DFT results

According to N12-SX, zinc molybdate (#13) has a computed largest gap near E_F of 3.865 eV and a computed gap between the highest occupied and lowest unoccupied levels of 3.865 eV. In the lab, ZnMoO4 (P2/c) shows a band gap of 3.22 eV (wolframite). At the r2SCAN level, perovskite YTiO₃ shows a computed largest gap near E_F of 3.175 eV and a computed gap between the highest occupied and lowest unoccupied levels of 0.134 eV. In experiments on YTiO3 (Pnma), the band gap is 1.0 eV (Mott gap, approximate).